{"formula": "cobalt disilicide", "sg": "Fm-3m", "case": "suspended (100)-oriented film, 0.71 nm in thickness,, 5 atomic layers, both faces Si-terminated, with 7.1 F atoms/nm² adsorbed in an ordered layer on the top face", "xc": "r²SCAN", "remark": "this method missed its lab check on elements' work functions", "mean work function φ (upper and lower surfaces) [eV]": 5.47}